MoNb2Se4Te2 (P3m1) (-1.5% strain along [1-100], no Poisson relaxation) was studied in r²SCAN+rVV10, where its nearest-neighbor distance averaged over all atoms equals 2.631 angstrom, its smallest first-neighbour distance of molybdenum equals 2.704 angstrom and its d_max from Mo to its first coordination shell equals 2.715 angstrom.